Calculated properties

## transition state of the gas-phase ligand exchange Sc(Me-amd)Cp2 + Si2H6 → ScHCp2 + CH3NC(CH3)N(CH3)SiH2SiH3, singlet path, step 2 of 2; Me-amd: N,N'-dimethylacetamidinate
ωB97X-D3(BJ) results
length of the Sc–N bond that is cleaved in the reaction: 2.19 Å
Mayer bond order for the scandium–nitrogen bond that undergoes cleavage in the reaction: 0.54
length of the Si–H bond that is cleaved in the reaction: 1.57 Å
Mayer bond order for the silicon–hydrogen bond that undergoes cleavage in the reaction: 0.55
d(Sc–H) for the bond formed by the reaction: 1.94 Å
Mayer bond order for the scandium–hydrogen bond established in the course of the reaction: 0.36

## transition-state structure of the silylation Sc(N(CH₃)₂)3 + Si₂H₆ = Sc(N(CH₃)₂)2(SiH₃) + SiH₃N(CH₃)₂ in the gas phase, step 1 of 2 on the singlet surface
ωB97X-D3(BJ) results
length of the Sc–N bond that is cleaved in the reaction: 2.10 Å
Mayer bond order for the scandium–nitrogen bond that undergoes cleavage in the reaction: 0.57
interatomic distance for the Si–Si bond that undergoes cleavage: 2.34 Å
MBO(Si–Si), bond broken by the reaction: 0.89
d(Sc–Si) for the bond formed by the reaction: 2.90 Å
Mayer bond order for the scandium–silicon bond established in the course of the reaction: 0.23